an O vacancy in amorphous In-Zn oxide (In:Zn = 1:2), 156-atom sample no. 3 by DD-PBE0 + transition-state theory with r2SCAN prefactors (remark: a learned potential made the glass; not checked against measurements) -> log10 of the defect's diffusivity in cm²/s (charge +2, at 100 °C) -19.7, log10 of the defect's diffusivity in cm²/s (charge +2, at 200 °C) -15.9, log10 of the defect's diffusivity in cm²/s (charge +2, at 300 °C) -13.4, log10 of the defect's diffusivity in cm²/s (charge +2, at 400 °C) -11.7
an O vacancy in amorphous InGaZnO4 of low density (4.75 g/cm³), 168-atom sample no. 8 by DD-PBE0 + transition-state theory with r2SCAN prefactors (remark: a learned potential made the glass; not checked against measurements; corrected for the glass's own relaxation; a lower path may be missing) -> log10 of the defect's diffusivity in cm²/s (charge +2, at 100 °C) -23.7, log10 of the defect's diffusivity in cm²/s (charge +2, at 200 °C) -19.1, log10 of the defect's diffusivity in cm²/s (charge +2, at 300 °C) -16.2, log10 of the defect's diffusivity in cm²/s (charge +2, at 400 °C) -14.1
H interstitial in amorphous In-Ga-Zn-O (In:Ga:Zn = 4:1:1), 174-atom sample no. 3 by HSE06 + transition-state theory with r2SCAN prefactors (remark: a learned potential made the glass; the activation energy is too high, to judge by measurements) -> log10 of the defect's diffusivity in cm²/s (charge +1, at 100 °C) -19.3, log10 of the defect's diffusivity in cm²/s (charge +1, at 200 °C) -15.5, log10 of the defect's diffusivity in cm²/s (charge +1, at 300 °C) -13.0, log10 of the defect's diffusivity in cm²/s (charge +1, at 400 °C) -11.2
H interstitial in amorphous In-Ga-Zn-O (In:Ga:Zn = 1:1:2), 162-atom sample no. 7 by DD-PBE0 + transition-state theory with r2SCAN prefactors (remark: a learned potential made the glass; the activation energy is too high, to judge by measurements; corrected for the glass's own relaxation) -> log10 of the defect's diffusivity in cm²/s (charge +1, at 100 °C) -18.1, log10 of the defect's diffusivity in cm²/s (charge +1, at 200 °C) -14.5, log10 of the defect's diffusivity in cm²/s (charge +1, at 300 °C) -12.1, log10 of the defect's diffusivity in cm²/s (charge +1, at 400 °C) -10.5
O vacancy in amorphous Ga–Zn–O with a cation ratio Ga:Zn of 1:5, 150-atom sample no. 4 by HSE06 (relaxed in HSE06) + transition-state theory with r2SCAN prefactors (remark: a learned potential made the glass; not checked against measurements) -> log10 of the defect's diffusivity in cm²/s (charge +2, at 100 °C) -20.3, log10 of the defect's diffusivity in cm²/s (charge +2, at 200 °C) -16.1, log10 of the defect's diffusivity in cm²/s (charge +2, at 300 °C) -13.5, log10 of the defect's diffusivity in cm²/s (charge +2, at 400 °C) -11.6
H interstitial in amorphous In-Ga-Zn-O (In:Ga:Zn = 1:3:2), mean over samples by DD-PBE0 + transition-state theory with r2SCAN prefactors (remark: a learned potential made the glass; the activation energy is too high, to judge by measurements) -> log10 of the defect's diffusivity in cm²/s (charge +1, at 100 °C) -19.1, log10 of the defect's diffusivity in cm²/s (charge +1, at 200 °C) -15.3, log10 of the defect's diffusivity in cm²/s (charge +1, at 300 °C) -12.9, log10 of the defect's diffusivity in cm²/s (charge +1, at 400 °C) -11.2
O vacancy in amorphous Ga–Zn–O with a cation ratio Ga:Zn of 1:1, 162-atom sample no. 4 by HSE06 + transition-state theory with r2SCAN prefactors (remark: a learned potential made the glass; not checked against measurements; corrected for the glass's own relaxation) -> log10 of the defect's diffusivity in cm²/s (charge +2, at 100 °C) -25.9, log10 of the defect's diffusivity in cm²/s (charge +2, at 200 °C) -20.8, log10 of the defect's diffusivity in cm²/s (charge +2, at 300 °C) -17.5, log10 of the defect's diffusivity in cm²/s (charge +2, at 400 °C) -15.2
an O vacancy in amorphous In-Ga oxide (In:Ga = 2:1), 180-atom sample no. 7 by DD-PBE0 + transition-state theory with r2SCAN prefactors (remark: a learned potential made the glass; not checked against measurements; corrected for the glass's own relaxation) -> log10 of the defect's diffusivity in cm²/s (charge +2, at 100 °C) -19.3, log10 of the defect's diffusivity in cm²/s (charge +2, at 200 °C) -15.4, log10 of the defect's diffusivity in cm²/s (charge +2, at 300 °C) -12.8, log10 of the defect's diffusivity in cm²/s (charge +2, at 400 °C) -11.0